Simulation summary

Compound	System	Functional	Remark	Core-level Hf 4f7/2 binding-energy shift (relative to the substrate's own line) [eV]
pristine monoclinic HfO2(001)	surface Hf atom (bonded to 6 O; 0.9 Å below the adsorbate-free surface's top heavy atom) beside reacted SiMe3Cl (split into C3H9Si (on O) and Cl (on Hf)), coverage 0.95 per nm²	PBEsol ΔSCF on r2SCAN+rVV10 geometries	its lab check passed, but had no case like this; the surface is metastable, as it has a lower form; other products may be lower; less sure for a transition metal in a compound	0.02